With spin-polarized r²SCAN+rVV10 on geometries relaxed without spin, we obtain for a shorted capacitor of polar (Pca21) HfO2 (001) between Ti-ended TiN(111) electrodes (8 cation planes thick, rock-salt TiN strained to fit the film, abrupt single-domain model, polarization counted from cubic fluorite, with 1/2 O added for each outermost cation at its top interface, at the bottom electrode) (remark: the same calculation in r2SCAN+rVV10 missed its lab check; includes any change in the interface's bonding) an electron barrier change ΔΦ_n upon polarization switching (away from the electrode minus toward it) of -0.28 eV.